Simulation summary

Task: estimate the DFT (PBEsol) result for MnS (manganese(II) sulfide) (P63/mmc) (under 5 GPa) (remark: doubtful).
Answer: DOS within ~0.2 eV of EF 0.269 states/eV per atom